DFT results

* CsCeSnSe₄ (space group #11): r2SCAN+rVV10 net moment 0.00 μB per atom
* CsTlNiBr₄ (space group #11): r2SCAN+U+rVV10 net moment 0.00 μB per atom
* Ti₆CrSb₂ (space group #189): r2SCAN meta-GGA net moment 0.00 μB per atom
* Cr₄Mn₂Zn₃N₃ (space group #15): r2SCAN meta-GGA net moment 0.00 μB per atom
* Ni₂MnGa (space group #12): r2SCAN meta-GGA net moment 1.15 μB per atom [experiment: Ni2MnGa (phase not stated): saturation moment per atom 1.04 μB (ground-state moment)]
* TlCuPdCl5 (space group C2/c): r2SCAN+U+rVV10 net moment 0.00 μB per atom
* TaVCo (space group #74): r2SCAN meta-GGA net moment 0.00 μB per atom
* Na3CoSc3O8 (space group R-3m): r2SCAN+U net moment 0.00 μB per atom
* Sr19Cu19O41 (space group Cmmm): r2SCAN meta-GGA net moment 0.01 μB per atom
* Mn₅Pd₆Sb (space group #10): r2SCAN meta-GGA net moment 0.00 μB per atom
* Ba₃CoRu₂O₉ (space group #63): r2SCAN+U net moment 0.00 μB per atom
* CoNiRh (space group I4mm): r2SCAN meta-GGA net moment 1.22 μB per atom